{"compound": "zincblende silicon carbide", "system": "Si-site Cu, total magnetic moment 2 μB for q = -1 and 1 μB for q = -2", "method": "DFT-HSE06", "remark": "the spin is unsure", "mass-weighted displacement ΔQ between the charge states (-1/-2) [amu^½ Å]": 0.88, "largest displacement of an atom between the charge states (-1/-2) [Å]": 0.06}
{"compound": "reaction Al(EtCp)(CH3)2* → Al(EtCp)(CH3)* + CH3* on Al-terminated RuAl(100)", "method": "rev-vdW-DF2", "remark": "this method missed its lab check; an adsorbate's ring lies on the surface, and has nearly left its metal", "activation barrier from the adsorbed reactant [eV]": 0.95}
{"compound": "bare HfO2(-111) (monoclinic)", "system": "reaction NH3 → NH2* + H* (dissociative adsorption), 1.31 nm² surface cell", "method": "transition-state theory on r2SCAN+rVV10", "remark": "this method missed its lab check on barriers", "log10 of the rate constant of crossing the barrier in s⁻¹ (from the adsorbed state, 100 °C)": 4.9, "log10 of the rate constant of crossing the barrier in s⁻¹ (from the adsorbed state, 200 °C)": 6.4, "log10 of the rate constant of crossing the barrier in s⁻¹ (from the adsorbed state, 300 °C)": 7.4, "log10 of the rate constant of crossing the barrier in s⁻¹ (from the adsorbed state, 400 °C)": 8.1}
{"compound": "silicon (Si)", "system": "complex of a native Si interstitial and a substitutional Bi impurity, net magnetization 1 μB (q = +2), 0 μB (q = +1), metastable geometry for q = +1", "method": "DFT-HSE06", "remark": "one charge is never the lowest (negative U); it has rearranged away from the named sites; the pair isn't bound at some charges; other motions may carry the capture; such barriers missed their lab check, and real ones can be far lower", "Marcus capture barrier (electron capture at charge +2) [eV]": 0.22}
{"compound": "additional Sn atom in organosilicate glass (SiCOH) containing one CH3 group for every three Si", "system": "cell average, taking the minimum-energy configuration from each cell", "method": "HSE06 on r2SCAN geometries", "remark": "not checked against measurements; the glass is a bond-switching model", "transition level above valence band (+2/+1) [eV]": 2.77, "transition level above valence band (+1/0) [eV]": 3.65}
{"compound": "the gas-phase protolysis In(OH)2F + H2O → In(OH)3 + HF", "method": "ωB97M-V//ωB97X-D3(BJ)", "reaction enthalpy at 298 K [kJ/mol]": 30.9, "Gibbs energy of reaction at 100 °C and 1 bar [kJ/mol]": 35.2, "Gibbs energy of reaction at 200 °C and 1 bar [kJ/mol]": 36.1, "Gibbs energy of reaction at 300 °C and 1 bar [kJ/mol]": 36.9, "Gibbs energy of reaction at 400 °C and 1 bar [kJ/mol]": 37.6}
{"compound": "bare GaN(10-10) surface", "system": "ordered monolayer of the carboxylic acid C3H6O2 (R-COOH → RCOO* + H*, R = ethyl, H* on a surface anion), areal density 3.04 nm⁻², 1-molecule supercell", "method": "rev-vdW-DF2", "remark": "this kind of calculation missed its lab check", "monolayer thickness (from the uncoated surface's top atom to the molecules', not counting H) [Å]": 3.6}
{"compound": "hexagonal germania", "system": "complex of a H interstitial and O-site F, charge +1, spin 1/2, about C1 symmetry, nucleus: F with 1 Ge at 1.72 Å, part of the defect, 3.08 Å from the atom with the most spin", "method": "DFT-HSE06", "remark": "this charge is never the stable one", "net spin on the atom (in its Voronoi cell) [electrons]": 0.000}